Computed values

According to r²SCAN with HSE06 band edges, the Er3Si5/Si (110) metal-semiconductor junction, with interfacial Sn (remark: this method failed its lab check; 4f levels left out) has an electron barrier of 0.59 eV and a hole barrier of 0.53 eV.

According to r²SCAN with HSE06 band edges, the NiGe/InGaP2 (001) metal-semiconductor junction (remark: this method failed a lab check: a barrier's change between two contacts on one III–V crystal; this method failed a lab check: a barrier's change between two nitrides or other such compounds on Si or Ge) has an electron barrier of 0.84 eV and a hole barrier of 0.89 eV.

At the a dielectric-dependent hybrid+SOC level, the Sr0.5Ca0.5ZrO3–La0.5Y0.5ScO3 heterointerface, strained to La0.5Y0.5ScO3 (001) shows a hole barrier from the first layer into the second of -0.575 eV, a calculated first layer's gap of 5.984 eV and a calculated second layer's gap of 6.313 eV.

At the r²SCAN+rVV10 level, Ti2GaN (0001) (P6_3/mmc) on a LaNbO4 (010) (C2/c) substrate (remark: this method failed a lab check: work of separation) shows a work of separation of 2.26 J/m².

At the r²SCAN+rVV10 level, Ho (10-10) (P6_3/mmc) on a BaSnO3 (100) (Pm-3m) substrate (remark: this method failed a lab check: work of separation) shows a work of separation of 1.33 J/m².

At the r²SCAN with HSE06 band edges level, Ti3Pt on amorphous HfO2 (remark: a learned potential made the glass; doubtful) shows a hole barrier of 4.232 eV.

At the r²SCAN with hybrid band edges level, La0.8Mg0.2O1.4/GaN (remark: a learned potential made the glass; this method failed a lab check: barrier for electrons) shows an electron barrier of 1.692 eV.

At the r²SCAN+rVV10 with HSE06 band edges level, a Bi (01-12) (R-3m)/AgAlTe2 (101) (I-42d) Schottky contact (remark: this method failed a lab check: a barrier's change between two metals on one substrate) shows an electron barrier of 1.49 eV and a hole barrier of 0.47 eV.